Calculated properties

Compound & System & Functional & Remark & Result \\
\hline
clean (0001) surface of ruthenium & dimethylbis(methylcyclopentadienyl)hafnium adsorbed on a full inhibitor layer of butanethiol (bound by BuSH → C4H9S* + ½ H2; 5.7 per nm²), in-plane cell area 1.57 nm² & r2SCAN+rVV10 & not checked against measurements & energy change on adsorption of the intact molecule (negative if bound) -0.60 eV \\
bare C54-TiSi2(001) & reaction [C2H5O]* + Hf(NMe2)4 → NMe2* + [C2H5O]Hf(NMe2)3 (Hf(NMe2)4 = tetrakis(dimethylamido)hafnium) at a full inhibitor layer of ethanol (bound by EtOH → C2H5O* + H*; 5.1 per nm²), 1.57 nm² cell, gas at 10 Pa & transition-state theory on optB88-vdW//r2SCAN+rVV10 & not checked against measurements; a surface atom is drawn up, over an unknown barrier; from a constrained structure, not a true saddle; includes a rearrangement of the surface; the slab has a lower form; the top may be a constrained point on the way into the layer; with estimated vibrations & Arrhenius activation energy Ea with the adsorbed state as initial state, T = 250 °C 0.77 eV; log10 of the rate constant from the adsorbed state in s⁻¹ at 250 °C 0.7; log10 of the fraction of impinging molecules that react at 250 °C -12.0 \\
bare amorphous Al2O3 & reaction [C6H6N]* + Ru(tmm)(CO)3 → [C6H6N]Ru(tmm)(CO)2* + CO (Ru(tmm)(CO)3 = tricarbonyl(trimethylenemethane)ruthenium) at a full inhibitor layer of aniline (bound by aniline → C6H6N* + H*; 2.7 per nm²), 1.11 nm² cell & r2SCAN+rVV10 & not checked against measurements; one patch of a glass that a learned potential made & reaction energy with the products still adsorbed, referenced to the separated reactants 0.65 eV; reaction energy between isolated reactants and isolated products 0.80 eV \\
TiN(111), with a full layer of O in the places of the next N, and H on one O in three, carrying the product of Ru(chd)(CO)3 → Ru(chd)(CO)2* + CO & reaction Ru(chd)(CO)2* + H2 → Ru(chd)(CO)(H2)* + CO, in-plane cell area 0.93 nm² & r2SCAN+rVV10 & not checked against measurements; the ligand could probably leave far faster unaided; the saddle may be that of another motion & activation barrier relative to the adsorbed state 1.77 eV; ΔETS (vs. separated reactants) 1.66 eV; largest local barrier along the path, from an on-path minimum 1.83 eV \\
bare Cu(111) & bis(ethylcyclopentadienyl)ruthenium adsorbed on a full inhibitor layer of p-toluidine (bound by toluidine → C7H8N* + ½ H2; 4.0 per nm²), less one molecule per cell,, 1.48 nm² cell & transition-state theory on r2SCAN+rVV10 & not checked against measurements; with estimated vibrations & Arrhenius E_des for intact molecular desorption at 250 °C 0.71 eV; log10(ν_des / s⁻¹) for desorption of the intact molecule at 250 °C 18.2; base-10 logarithm of the rate constant for desorption of the intact molecule in s⁻¹ at 150 °C 9.8; base-10 logarithm of the rate constant for desorption of the intact molecule in s⁻¹ at 250 °C 11.4; base-10 logarithm of the rate constant for desorption of the intact molecule in s⁻¹ at 350 °C 12.5 \\
β-Si3N4(0001) functionalized with Si-H (6.0 nm⁻²) and NH (6.0 nm⁻²) & reaction N-H* + RuCp2 → N-Ru(C5H5)* + CpH (RuCp2 = bis(cyclopentadienyl)ruthenium), in-plane cell area 1.50 nm² & r2SCAN+rVV10 & other bonds change too & Ru-N distance of the bond formed in the reaction, in the product geometry 1.98 Å \\
clean (110) surface of molybdenum & reaction Mo(CO)6 → Mo(CO)5* + CO* at a full inhibitor layer of hexanethiol (bound by HexSH → C6H13S* + ½ H2; 5.9 per nm²), 1.54 nm² periodic slab, gas held at 10 Pa & transition-state theory on optB88-vdW//r2SCAN+rVV10 & not checked against measurements; a structure isn't fully relaxed; from a constrained structure, not a true saddle; the inhibitors move aside, over an unknown barrier; the top may be a constrained point on the way into the layer; with estimated vibrations & Arrhenius activation energy Ea with the adsorbed state as initial state, T = 250 °C 5.37 eV; log10 of the rate constant from the adsorbed state in s⁻¹ at 250 °C -39.6; log10 of the fraction of impinging molecules that react at 250 °C -52.5 \\
disordered RuO2 on Ru(0001) with an OH density of 3.8 nm⁻² (ruthenium native-oxide model) & reaction Hf(NMe2)4 → C8H23HfN4* + H* (by C-H scission; Hf(NMe2)4 = tetrakis(dimethylamido)hafnium) at a full inhibitor layer of butanethiol (bound by BuSH + OH* → C4H9S* + H2O; 3.8 per nm²), less one molecule per cell,, in-plane cell area 1.57 nm² & rev-vdW-DF2//r2SCAN+rVV10 & not checked against measurements; its electronic state is in doubt; one patch of a glass that a learned potential made; the reference layer relaxed to a lower form & reaction energy with the products still adsorbed, referenced to the separated reactants -0.17 eV \\
amorphous SiO2 with 4.1 OH per nm² & reaction AlH3(NMe3) → AlH3* + NMe3 (AlH3(NMe3) = trihydrido(trimethylamine)aluminium), 1.45 nm² cell, gas at 10 Pa & transition-state theory on optB88-vdW//r2SCAN+rVV10 & r2SCAN+rVV10 missed its lab check on sticking probabilities; one patch of a glass that a learned potential made; the saddle may be that of another motion; the slab has a lower form & log10 of the rate constant from the adsorbed state in s⁻¹ at 250 °C 5.3 \\
clean (110) surface of tungsten & MoCl5 adsorbed on a full inhibitor layer of aniline (bound by aniline → C6H6N* + ½ H2; 2.7 per nm²), in-plane cell area 1.48 nm² & optB88-vdW//r2SCAN+rVV10 & not checked against measurements; the inhibitors move aside, over an unknown barrier & energy change on adsorption of the intact molecule (negative if bound) -3.86 eV \\
OH-covered wurtzite CoO(0001) (5.7 bridging OH/nm²) as a model for the native oxide on Co & reaction O-[C6H11]* + MoO2Cl2 → O-MoOCl2(O[C6H11])* at a full inhibitor layer of 3-hexyne (bound by hexyne + H* → C6H11*; 2.8 per nm²), less one molecule per cell,, in-plane cell area 1.40 nm² & r2SCAN+rVV10 & an unconfirmed saddle; its electronic state is in doubt & shorter reacting C-O distance at the transition state 1.37 Å; longer reacting C-O distance at the transition state 1.80 Å; dTS(Mo–O), reacting atoms 1.97 Å \\
hydroxylated m-ZrO2(-111) surface (4.5 bridging OH/nm²) & reaction Ru(acac)2(CO)2 → Ru(acac)(CO)2* + acac* (Ru(acac)2(CO)2 = bis(acetylacetonato)dicarbonylruthenium), 1.33 nm² periodic slab, gas held at 10 Pa & transition-state theory on ωB97M-V//r2SCAN+rVV10 & r2SCAN+rVV10 missed its lab check on sticking probabilities; a higher saddle may lie on the way & log10 kr (reverse reaction, kr in s⁻¹) at 250 °C -0.8 \\
a-HfO2 (F coverage: 6.7 nm⁻²) & tricarbonyl(trimethylenemethane)ruthenium adsorbed on a full inhibitor layer of butanethiol (bound by BuSH + F* → C4H9S* + HF; 4.2 per nm²), in-plane cell area 1.19 nm² & transition-state theory on optB88-vdW//r2SCAN+rVV10 & not checked against measurements; one patch of a glass that a learned potential made; the slab has a lower form; with estimated vibrations & Arrhenius E_des for intact molecular desorption at 250 °C 0.77 eV; base-10 logarithm of the rate constant for desorption of the intact molecule in s⁻¹ at 150 °C 8.4; base-10 logarithm of the rate constant for desorption of the intact molecule in s⁻¹ at 250 °C 10.2; base-10 logarithm of the rate constant for desorption of the intact molecule in s⁻¹ at 350 °C 11.4 \\
amorphous MoO3 with 4.1 OH per nm² (a model of molybdenum's native oxide) & reaction O-[C4H12NSi]* + MoO2Cl2 → O-MoO2Cl* + [C4H12NSi]Cl at a full inhibitor layer of bis(dimethylamino)dimethylsilane (bound by SiMe2(NMe2)2 + H* → SiC4H12N* + C2H7N; 2.0 per nm²), less one molecule per cell,, 1.46 nm² cell, gas at 10 Pa & transition-state theory on optB88-vdW//r2SCAN+rVV10 & not checked against measurements; one patch of a glass that a learned potential made; with estimated vibrations & log10 of the rate constant from the adsorbed state in s⁻¹ at 400 °C 1.4 \\
Ge(100)-(2×1), with one H on each dimer atom & reaction Ge-H* + HfCl4 → Ge-HfCl3* + HCl, 1.28 nm² cell & optB88-vdW//r2SCAN+rVV10 & not checked against measurements & reaction energy with the products still adsorbed, referenced to the separated reactants 0.58 eV; reaction energy between isolated reactants and isolated products 1.00 eV; byproduct desorption energy, E_des 0.41 eV \\
(3 OH + 1 H2O) per 4 top Ga atoms on GaN(0001) & full inhibitor layer of aniline (bound by aniline + OH* → C6H6N* + H2O), grafting density 2.9 molecules/nm², 1.05 nm² simulation cell & r2SCAN+rVV10 & sensitive to the site; some protons have moved; the slab has a lower form; this layer may not form & mean d(N-Ga) of the bonds to the surface 2.09 Å; Bader charge of the largest adsorbed moiety of a molecule, averaged over the molecules 0.14 e; shift in the slab cell's dipole moment on inhibitor coverage, relative to the uninhibited surface (positive end towards vacuum counted as positive) 0.29 e Å \\
bare CoSi2(111) slab with a Si-Co-Si top trilayer & reaction [C6H5N]H* + Hf(NMe2)4 → [C6H5N]Hf(NMe2)3* + HNMe2 (Hf(NMe2)4 = tetrakis(dimethylamido)hafnium) at a full inhibitor layer of aniline (bound by aniline → C6H6N* + H*; 3.6 per nm²), in-plane cell area 1.10 nm² & r2SCAN+rVV10 & not checked against measurements; from a constrained structure, not a true saddle & ΔETS (vs. separated reactants) 4.63 eV; activation barrier relative to the adsorbed state 5.39 eV \\
bare W(110) vs. amorphous Si3N4 (4.3 nm⁻² NH2, 4.3 nm⁻² NH) & initial uptake of (cyclopentadienyl)tris(dimethylamido)hafnium with no inhibitor, precursor pressure at the surface 10 Pa & transition-state theory on r2SCAN+rVV10 (no better than guessing on published processes) & this method missed its lab check on sticking probabilities; first steps on ideal surfaces, not a film's selectivity; one patch of a glass that a learned potential made; the slab has a lower form; this approach missed its lab check on selectivity; uptake on Si3N4 may be too low; uptake on W(110) may be too high & decadic logarithm of the uptake rate ratio r(W(110))/r(Si3N4) at 150 °C 2.6; decadic logarithm of the uptake rate ratio r(W(110))/r(Si3N4) at 250 °C 3.7; decadic logarithm of the uptake rate ratio r(W(110))/r(Si3N4) at 350 °C 4.4 \\
clean (111) surface of platinum & reaction Ru(EtCp)(dmpd) → C14H19Ru* + H* (by C-H scission; Ru(EtCp)(dmpd) = (2,4-dimethylpentadienyl)(ethylcyclopentadienyl)ruthenium), in-plane cell area 1.07 nm² & optB88-vdW//r2SCAN+rVV10 & not checked against measurements; its electronic state is in doubt & reaction energy with the products still adsorbed and the surface annealed, referenced to the separated reactants -2.35 eV \\
clean (010) surface of orthorhombic NiSi (Pnma, b < a and b < c) & reaction MoO2Cl2 → MoO2Cl* + Cl*, in-plane cell area 1.13 nm² & r2SCAN+rVV10 & its electronic state is in doubt; the saddle may be that of another motion; the slab has a lower form & dTS(Mo–Cl) of the bond cleaved in the reaction 2.42 Å; lower bound on the saddle-point imaginary frequency 30 cm^-1; zero-point energy correction to the transition-state energy relative to the separated reactants 0.02 eV \\
bare Cu(111) versus amorphous Ta2O5 with 4.7 OH per nm² & initial uptake of tetraisopropoxohafnium with no inhibitor, precursor at 10 Pa & transition-state theory on rev-vdW-DF2//r2SCAN+rVV10 (no better than guessing on published processes) & this method missed its lab check on sticking probabilities; first steps on ideal surfaces, not a film's selectivity; one patch of a glass that a learned potential made; the limits are for a further step that takes 1 s or no time; the slab has a lower form; this approach missed its lab check on selectivity; uptake on Cu(111) may be too high; uptake on Ta2O5 may be too high & minimum log10 ratio of the uptake rate on Cu(111) to that on Ta2O5 at 150 °C -1.2; minimum log10 ratio of the uptake rate on Cu(111) to that on Ta2O5 at 250 °C -2.4; minimum log10 ratio of the uptake rate on Cu(111) to that on Ta2O5 at 350 °C -3.1 \\
bare TiC(100) & reaction Hf(NMe2)4 → Hf(NMe2)3* + NMe2* (Hf(NMe2)4 = tetrakis(dimethylamido)hafnium), 1.21 nm² cell & r2SCAN+rVV10 & not checked against measurements & reaction energy with the products still adsorbed and the surface annealed, referenced to the separated reactants -2.32 eV \\
2×1 reconstruction of Si(100) with one NH2 and one H coadsorbed on each dimer and NH2 at the same end of every dimer in a row & (cyclopentadienyl)tris(dimethylamido)hafnium adsorbed, 1.18 nm² periodic slab, gas held at 10 Pa & transition-state theory on HSE06-D3(BJ)//r2SCAN+rVV10 & not checked against measurements & common logarithm of the fraction of sites occupied by the intact molecule at equilibrium at 250 °C, disregarding reactions -8.4 \\
amorphous InGaZnO4 with 6.9 OH per nm² & reaction O-H* + MoF6 → O-MoF5* + HF (with that O pulled off the surface in the product's settled form), 1.16 nm² cell, gas at 10 Pa & transition-state theory on rev-vdW-DF2//r2SCAN+rVV10 & this method missed its lab check on sticking probabilities; a lower, reacted state exists; includes a rearrangement of the surface; one patch of a glass that a learned potential made; other bonds change too; the slab has a lower form; with estimated vibrations & Arrhenius activation energy Ea with the adsorbed state as initial state, T = 250 °C 0.95 eV; log10 of the rate constant from the adsorbed state in s⁻¹ at 250 °C 4.3 \\